Simulation summary

HSE06 hybrid DFT predicts that a Sr substitutional on Zr paired with a N substitutional on O (SrZr–NO) in monoclinic zirconium(IV) oxide (space group P2_1/c) has a net spin moment (charge +3) of 0 μB, a net spin moment (charge +2) of 1 μB, a net spin moment (charge -1) of 0 μB and a net spin moment (charge -3) of 0 μB.
HSE06 hybrid DFT predicts that a C substitutional on O paired with an Al substitutional on Si (CO–AlSi) in alpha-quartz silicon(IV) oxide (space group P3_221) (remark: Al_Si–C_O(0) is lower with its parts further apart) has a net spin moment (charge 0) of 1 μB.
HSE06 hybrid DFT predicts that a substitutional As dopant paired with a substitutional As dopant (AsC–AsC) in diamond (carbon) has a net spin moment (charge +1) of 1 μB.
HSE06 hybrid DFT gives a Hf substitutional on Al paired with a Hf substitutional on Al (HfAl–HfAl) in rhombohedral lanthanum aluminium oxide (space group R-3c) (remark: the host may rearrange around Hf_Al–Hf_Al(0)) a net spin moment (charge 0) of 0 μB.
HSE06 hybrid DFT gives an O self-interstitial paired with a Nb substitutional on Hf (O_i–Nb_Hf) in monoclinic hafnium(IV) oxide a net spin moment (charge +2) of 1 μB, a net spin moment (charge -1) of 0 μB and a net spin moment (charge -2) of 1 μB.